DFT results

Q: What does r2SCAN+rVV10 give for Zn single atom + 2 V_S (adjacent, both top layer) in free-standing 1H-MoS₂ monolayer (at the transition state for passing through)?
A: The structural deformation energy of the sheet is 4.95 eV.

Q: What does harmonic transition-state theory on r2SCAN+rVV10//rev-vdW-DF2 give for the reaction IrF2* + H* → IrF* + HF* on Ir(211) precovered with 3.7 N per nm² (1.09 nm² cell) (remark: the same calculation in rev-vdW-DF2 missed its lab check on clean surfaces' barriers)?
A: The lg(k_rev/s⁻¹) at 300 °C, site-normalised, unit coverages is 8.3.

Task: estimate the ωB97M-V//ωB97X-D3(BJ) result for the prereaction complex for HfI₄(g) + HOSiH₂OSiH₂OH(g) → Hf(OSiH₂OSiH₂OH)I₃(g) + HI(g) (singlet; path: proton relay through the neighboring OH; second reactant: a molecular model of a pair of neighbouring silanols; surface modeled: silica) (remark: not checked against measurements).
Answer: relative enthalpy ΔH at 298 K (isolated reactants taken as zero) -121.1 kJ/mol

Task: estimate the RPBE//r2SCAN+rVV10 result for the reaction N(g) → N(surface) on N-covered Cu(110) at a coverage of 2.8 N atoms/nm², starting from the clean surface (0.72 nm² cell) (remark: r2SCAN+rVV10 missed its lab check).
Answer: mean energy of reaction for building up this coverage from zero -3.74 eV

Q: What does r2SCAN give for Ce-substituted Pca2₁ ZrO₂, 12.5% of cation sites ((001) film at 0% biaxial strain, one quasi-random Zr28Ce4O64 cell, single domain, axis 1 the long one and 3 along the polarization as counted from fluorite) (remark: not checked against measurements)?
A: The stress-form piezoelectric constant (e33) is -1.58 C/m², the stress-form piezoelectric constant (e31) is -1.77 C/m², the stress-form piezoelectric constant (e32) is -1.78 C/m², the stress-form piezoelectric constant (e15) is -0.23 C/m² and the stress-form piezoelectric constant (e24) is 0.73 C/m².

Task: estimate the HSE06 result for the (Mg_Si–C_Si) defect complex in α-quartz silica (space group P3₂21, No. 154) (charge -1, spin 1/2, about C1 symmetry, nucleus: C with 3 O at 1.21 to 1.32 Å, part of the defect, 2.55 Å from the atom with the most spin).
Answer: A_iso(¹³C) -0.18 MHz, b(¹³C) (where A∥ = a + 2b) 0.92 MHz and spin density integrated over the atom's Voronoi cell -0.001 electrons

When Pd2Si (P-62m) is measured, the work function is 5.1 eV (approximate mid-value of reported values).
Q: What does r2SCAN+rVV10//rev-vdW-DF2 give for the (10-11) surface of palladium silicide (Pd₂Si) (space group P-62m, No. 189) (outer planes as cut: Pd/Pd/Pd/Pd at depths of 0.0/0.5/0.8/1.1 Å) (remark: not checked against measurements)?
A: The vacuum work function is 4.49 eV.

Q: What does HSE06-D3(BJ)//r2SCAN+rVV10 give for the etch step (*Si)SiI3 + I(g) → *Si• + SiI4(g) (I• breaking the last Si-Si back bond; once the site has reacted with 2 HI) on (2×1)-reconstructed Si(100) carrying one H on every dimer atom (1.18 nm² cell) (remark: not checked against measurements; its electronic state is in doubt; other bonds change too)?
A: The desorption energy (E_des) of the gas-phase product is 0.75 eV.

Q: What does r2SCAN+rVV10 give for SiMe3(NMe2) adsorbed on Ru(0001), with a quarter layer of O in hcp hollows (2×2) (coverage 0.99 per nm², intact)?
A: The sum of the net atomic Bader charges over the adsorbate is 0.13 e and the work function shift upon adsorption is -1.27 eV.

Q: What does CCSD(T)//ωB97X-D3(BJ) give for the gas-phase dissociative ionization e⁻ + SnMe(OH)2 → Sn(OH)2 + CH3⁺ + 2 e⁻ (remark: not checked against measurements)?
A: The thermochemical onset at 0 K is 10.54 eV.

Q: What does LAK on r2SCAN geometries give for an In atom (bonded to 5 O; to 4 O without the defect; 3.80 Å from the defect) at an O vacancy (charge +2; the missing O was bonded to 3 In; nearest metals In at 2.2 Å, In at 2.3 Å, In at 2.6 Å, Ga at 3.3 Å and Zn at 3.7 Å) in InGaZnO₄ in a low-density amorphous state at 4.75 g/cm³ (remark: such values missed their lab check, which had only other elements; a learned potential made the glass; includes a lasting rearrangement of the glass)?
A: The C_Q(¹¹⁵In) is 157 MHz.

Q: What does LAK give for Sn₂Cu₅S₇ (space group C2, No. 5) (r2SCAN structure, axes b < c < a)?
A: The resistivity-mean free path product ρλ in the constant-λ approximation (from the orientationally averaged conductivity) is 36.5 ×10⁻¹⁶ Ω m².

Q: What does one-shot HSE06 on r2SCAN+rVV10 orbitals and geometries give for a free-standing (110) film of 7 cation layers cut from cubic (Fm-3m) HfO2 (bare, held to its symmetry) (remark: this method missed its lab check; keeps its phase only while its symmetry is held; the k-mesh can miss a band edge)?
A: The ionization energy from the bulk VBM averaged over both surfaces is 6.29 eV.

Q: What does ωB97M-V//ωB97X-D3(BJ) give for the gas-phase dissociation PdH(acac)⁻ → PdH + acac⁻ (acac: acetylacetonato) (remark: not checked against measurements)?
A: The fragmentation energy at 0 K is 1.40 eV.

Q: What does r2SCAN+rVV10//rev-vdW-DF2 give for Al(C₂H₅)₃* + RhCl₃* → Al(C₂H₅)₃Cl* + RhCl₂* on RhAl(110) (Al/Rh termination) (remark: the same calculation in rev-vdW-DF2 missed its lab check; only an estimate, as no saddle converged)?
A: The E_TS − E_IS, with the reactants adsorbed separately as the initial state is 0.59 eV.

Task: estimate the r2SCAN result for the (Hᵢ–N_O) defect complex in tetragonal germanium dioxide (charge 0, atom: O with 3 Ge at 1.89 to 1.94 Å, 2.0 Å from the defect).
Answer: ground-state partial charge on oxygen from Bader analysis -1.30 e and defect-induced change in the Bader charge on oxygen -0.01 e